Simulation summary

HSE06 gives hexagonal NiSe in P63/mmc a computed least direct gap of 1.77 eV. r2SCAN+U gives K3U4O12 in R-3m an energy of formation of -3.2 eV per atom. PBE gives Ga2Hf5O13 in Cm, no. 8 (non-spin-polarized) a volume of 14 Å³ per atom. r²SCAN gives dicalcium aluminate (Ca2Al2O5) in Ima2, no. 46 an energy of formation of -3.3 eV per atom. As measured, Ca2Al2O5 (amorphous) has a formation enthalpy of -695 kcal/mol (298 K, glass). r²SCAN gives Hf2PtRe3 in P63/mmc, no. 194 a density of 18.00 g/cm³, an energy above competing phases of 103 meV/atom, a cohesive energy of 7.38 eV/atom and a states at Fermi level of 0.77 per eV per atom. r²SCAN gives defect chalcopyrite mercury thiogallate an electronic permittivity by r2SCAN of 6.07. r2SCAN+rVV10 predicts that Bi4Cl5O8Y3 in P4mm, no. 99 has an energy of formation of -2.4 eV per atom. r²SCAN gives CaGa2N2 in P63/mmc, no. 194 an energy of formation of -0.8 eV per atom. r²SCAN gives samarium oxide (Sm2O3) in R-3, no. 148 (remark: 4f moments left out) a net moment of 0.0 μB per atom. r²SCAN predicts that AuNV3 in Pm-3m, no. 221 has a volume of 13 Å³ per atom. r2SCAN+rVV10 gives Lu2SnTe4 in C2/m, no. 12 a computed band gap of 0.5 eV. HSE06 predicts that Br6Ca3HfTe2 in R-3m, no. 166 has a computed least direct gap of 1.38 eV. HSE06 predicts that K3La3S4Te2 in P-3m1, no. 164 has a computed band gap of 1.8 eV. r²SCAN predicts that CoCsI8Y5 in P2/m, no. 10 has a volume of 37 Å³ per atom. r2SCAN+U gives Al4CsKMnO9 in Cmcm, no. 63 a computed least direct gap of 2.49 eV. HSE06 gives copper(I) chloride (CuCl) in Pa-3, no. 205 a computed band gap of 2.2 eV. Experimentally, CuCl (γ) has a band gap of 3.4 eV (direct).